Calculated properties

DFT-r2SCAN predicts that a Zn atom (bonded to 4 O; 3.30 Å from the defect) at an O vacancy (charge +2; the missing O was bonded to 1 In, 1 Ga and 1 Zn; nearest metals Ga at 1.8 Å, Zn at 1.8 Å, In at 2.2 Å, Zn at 2.8 Å and Zn at 3.3 Å) in low-density a-InGaZnO₄ (ρ = 5.53 g/cm³) (remark: such values missed their lab check; a learned potential made the glass) has a ⁶⁷Zn quadrupolar coupling constant C_Q of -23.0 MHz and a quadrupole asymmetry parameter η of 0.53.